adsorbate-free Ru (0001) facet, surface Ru atom (bonded to 9 Ru, and to Cl of the adsorbate; level with the adsorbate-free surface's top heavy atom; one of 5 alike) beside the adsorbed product of the step SiCl4 → SiCl3* + Cl*, coverage 0.99 per nm² by r2SCAN+rVV10 (remark: the product may have lower forms) -> shortest Ru–Ru bond length 2.56 Å, largest bond length d(Ru–Ru) 2.74 Å, distance from surface Ru to the bonded Cl atom of the adsorbate 2.49 Å